First-principles data

An In atom (bonded to 5 O; 2.81 Å from the defect) at an O vacancy holding one H (charge +1; as H on metal; the missing O was bonded to 2 In, 1 Ga and 1 Zn; nearest metals Ga at 2.0 Å, Zn at 2.2 Å, In at 2.4 Å, In at 2.6 Å and In at 2.8 Å) in amorphous In-Ga-Zn oxide (In:Ga:Zn = 4:1:1) was studied in DFT (r2SCAN) (remark: such values missed their lab check, which had only other elements; a learned potential made the glass), where its ¹¹⁵In quadrupole coupling C_Q (eQV_zz/h) equals 331 MHz and its quadrupole asymmetry parameter η equals 0.46.
An In atom (bonded to 6 O; 2.87 Å from the defect) at interstitial H (charge +1; as a hydroxyl; nearest metals In at 2.6 Å, In at 2.6 Å, In at 2.8 Å, In at 2.9 Å and In at 3.1 Å) in amorphous InGaZnO_x (In/Ga/Zn molar ratio 3/1/1) was studied in DFT (r2SCAN) (remark: such values missed their lab check, which had only other elements; a learned potential made the glass), where its ¹¹⁵In quadrupole coupling C_Q (eQV_zz/h) equals -286 MHz and its quadrupole asymmetry parameter η equals 0.47.
An In atom (bonded to 6 O; 2.86 Å from the defect) at interstitial H (charge +1; as a hydroxyl; nearest metals Zn at 2.6 Å, Zn at 2.6 Å, In at 2.8 Å, In at 2.9 Å and Ga at 3.2 Å) in a-InGaZnO4 (low density, 5.24 g/cc) was studied in HSE06 on r²SCAN geometries (remark: such values missed their lab check, which had only other elements; a learned potential made the glass), where its ¹¹⁵In quadrupole coupling C_Q (eQV_zz/h) equals 279 MHz.
Within HSE06 on r²SCAN geometries, an In atom (bonded to 6 O at 2.14 to 2.24 Å) in amorphous oxide of In and Ga in the atomic ratio 3:1 (defect-free, quenched sample 4) (remark: such values missed their lab check, which had only other elements; a learned potential made the glass) is found to have a ¹¹⁵In quadrupole coupling C_Q (eQV_zz/h) of -108 MHz.
Within DFT (r2SCAN), an In atom (with a share of the trapped electrons; neighbours O at 2.15, 2.17, 2.27, 2.36 and 2.53 Å; nearest metal In at 2.90 Å; 3.18 Å from the defect) at interstitial H (charge -1; as a hydroxyl; nearest metals Zn at 2.2 Å, Zn at 2.7 Å, In at 2.7 Å, Zn at 2.7 Å and Zn at 2.8 Å) in amorphous InGaZnO_x (In/Ga/Zn molar ratio 1/1/4) (remark: such values missed their lab check, which had only other elements; a learned potential made the glass; it may ionize in a larger cell; metals trap two of the electrons, and in HSE06 such forms are almost never as stable as charge +1) is found to have a ¹¹⁵In quadrupole coupling C_Q (eQV_zz/h) of -203 MHz and a quadrupole asymmetry parameter η of 0.72.
Within DFT (r2SCAN), an In atom (bonded to 5 O at 2.07 to 2.28 Å) in amorphous InGaZnO_x (In/Ga/Zn molar ratio 2/1/1) (defect-free, quenched sample 4) (remark: such values missed their lab check, which had only other elements; a learned potential made the glass) is found to have a ¹¹⁵In quadrupole coupling C_Q (eQV_zz/h) of -194 MHz and a quadrupole asymmetry parameter η of 0.55.
Within LAK on r²SCAN geometries, an In atom (bonded to 6 O; 3.97 Å from the defect) at an O vacancy holding two H (charge 0; as two H on metals; the missing O was bonded to 3 In and 1 Zn; nearest metals In at 2.1 Å, In at 2.2 Å, Zn at 2.3 Å, In at 3.1 Å and In at 3.2 Å) in amorphous InGaZnO_x (In/Ga/Zn molar ratio 10/1/1) (remark: such values missed their lab check, which had only other elements; a learned potential made the glass) is found to have a ¹¹⁵In quadrupole coupling C_Q (eQV_zz/h) of 187 MHz.
Within LAK on r²SCAN geometries, an In atom (bonded to 5 O at 2.05 to 2.26 Å) in amorphous InGaZnO_x (In/Ga/Zn molar ratio 2/1/2) (defect-free, quenched sample 1) (remark: such values missed their lab check, which had only other elements; a learned potential made the glass) is found to have a ¹¹⁵In quadrupole coupling C_Q (eQV_zz/h) of -256 MHz.
Within LAK on r²SCAN geometries, an In atom (bonded to 6 O at 2.03 to 2.49 Å) in amorphous InGaZnO_x (In/Ga/Zn molar ratio 1/2/1) (defect-free, quenched sample 3) (remark: such values missed their lab check, which had only other elements; a learned potential made the glass) is found to have a ¹¹⁵In quadrupole coupling C_Q (eQV_zz/h) of -404 MHz.
An In atom (with a share of the trapped electrons; neighbours O at 2.12, 2.14 and 2.30 Å; nearest metal Ga at 2.71 Å; 2.6 Å from the defect) at an O vacancy holding one H (charge -1; as H on metal; the missing O was bonded to 1 Ga and 2 Zn; nearest metals Zn at 2.0 Å, Zn at 2.0 Å, Ga at 2.1 Å, In at 2.6 Å and Ga at 3.3 Å) in amorphous InGaZnO_x (In/Ga/Zn molar ratio 5/1/3) was studied in DFT (r2SCAN) (remark: such values missed their lab check, which had only other elements; a learned potential made the glass; metals trap two of the electrons, and in HSE06 such forms are almost never as stable as charge +1), where its ¹¹⁵In quadrupole coupling C_Q (eQV_zz/h) equals 364 MHz and its quadrupole asymmetry parameter η equals 0.76.
Within HSE06 on r²SCAN geometries, an In atom (bonded to 6 O; 2.73 Å from the defect) at an O vacancy holding two H (charge +2; as one H on metal and a hydroxyl; the missing O was bonded to 2 In, 1 Ga and 1 Zn; nearest metals In at 2.0 Å, In at 2.2 Å, Ga at 2.2 Å, Zn at 2.9 Å and Ga at 3.4 Å) in amorphous InGaZnO_x (In/Ga/Zn molar ratio 3/1/2) (remark: such values missed their lab check, which had only other elements; a learned potential made the glass) is found to have a ¹¹⁵In quadrupole coupling C_Q (eQV_zz/h) of -175 MHz.
Within DFT (r2SCAN), an In atom (bonded to 5 O; to 6 O without the defect; 2.16 Å from the defect) at an O vacancy holding one H (charge -1; as H on metal; the missing O was bonded to 3 In and 1 Zn; nearest metals In at 1.9 Å, In at 2.2 Å, In at 2.2 Å, In at 2.4 Å and Zn at 2.9 Å) in amorphous In-Ga-Zn oxide (In:Ga:Zn = 4:2:3) (remark: such values missed their lab check, which had only other elements; a learned potential made the glass; it may ionize in a larger cell; metals trap two of the electrons, and in HSE06 such forms are almost never as stable as charge +1) is found to have a ¹¹⁵In quadrupole coupling C_Q (eQV_zz/h) of -344 MHz and a quadrupole asymmetry parameter η of 0.52.
An In atom (bonded to 5 O at 2.05 to 2.43 Å) in amorphous InGaZnO_x (In/Ga/Zn molar ratio 2/2/1) (defect-free, quenched sample 7) was studied in HSE06 on r²SCAN geometries (remark: such values missed their lab check, which had only other elements; a learned potential made the glass), where its ¹¹⁵In quadrupole coupling C_Q (eQV_zz/h) equals 272 MHz.
An In atom (bonded to 5 O; 3.04 Å from the defect) at interstitial H (charge +1; as a hydroxyl; nearest metals In at 2.7 Å, In at 2.7 Å, In at 2.9 Å, Ga at 2.9 Å and In at 3.0 Å) in amorphous oxide of In and Ga in the atomic ratio 1:1 was studied in HSE06 on r²SCAN geometries (remark: such values missed their lab check, which had only other elements; a learned potential made the glass), where its ¹¹⁵In quadrupole coupling C_Q (eQV_zz/h) equals 272 MHz.
An In atom (bonded to 5 O; 3.97 Å from the defect) at an O vacancy (charge 0; the missing O was bonded to 3 In; nearest metals In at 1.7 Å, In at 2.1 Å, In at 2.3 Å, In at 3.3 Å and In at 4.0 Å) in amorphous In2O3 (a-In2O3) was studied in HSE06 on r²SCAN geometries (remark: such values missed their lab check, which had only other elements; a learned potential made the glass; the structure isn't a minimum in HSE06; it may ionize in a larger cell), where its ¹¹⁵In quadrupole coupling C_Q (eQV_zz/h) equals -104 MHz.
Within DFT (r2SCAN), an In atom (bonded to 6 O; 2.29 Å from the defect) at an O vacancy holding one H (charge -1; as H on metal; the missing O was bonded to 2 In and 2 Ga; nearest metals In at 2.0 Å, In at 2.3 Å, Ga at 2.3 Å, Ga at 2.3 Å and In at 2.9 Å) in amorphous InGaZnO_x (In/Ga/Zn molar ratio 3/2/1) (remark: such values missed their lab check, which had only other elements; a learned potential made the glass; it may ionize in a larger cell; metals trap two of the electrons, and in HSE06 such forms are almost never as stable as charge +1) is found to have a ¹¹⁵In quadrupole coupling C_Q (eQV_zz/h) of 150 MHz and a quadrupole asymmetry parameter η of 0.78.
An In atom (with a share of the trapped electrons; neighbours O at 2.13, 2.25, 2.43 and 2.45 Å; nearest metal Zn at 2.62 Å; 3.02 Å from the defect) at interstitial H (charge -1; as a hydroxyl; nearest metals Ga at 2.4 Å, Zn at 2.5 Å, Zn at 2.5 Å, Ga at 2.8 Å and In at 3.0 Å) in amorphous InGaZnO_x (In/Ga/Zn molar ratio 1/4/1) was studied in LAK on r²SCAN geometries (remark: such values missed their lab check, which had only other elements; a learned potential made the glass; it may ionize in a larger cell; metals trap two of the electrons, and in HSE06 such forms are almost never as stable as charge +1), where its ¹¹⁵In quadrupole coupling C_Q (eQV_zz/h) equals -370 MHz and its quadrupole asymmetry parameter η equals 0.31.
An In atom (with a share of the trapped electrons; neighbours O at 2.12, 2.24, 2.31, 2.33 and 2.33 Å; nearest metal Zn at 2.84 Å; 2.01 Å from the defect) at an O vacancy (charge 0; the missing O was bonded to 3 In and 1 Zn; nearest metals In at 2.0 Å, In at 2.0 Å, In at 2.7 Å, Zn at 2.7 Å and Zn at 2.9 Å) in amorphous In-Zn oxide (In:Zn = 1:3) was studied in LAK on r²SCAN geometries (remark: such values missed their lab check, which had only other elements; a learned potential made the glass; it may ionize in a larger cell), where its ¹¹⁵In quadrupole coupling C_Q (eQV_zz/h) equals -183 MHz and its quadrupole asymmetry parameter η equals 0.49.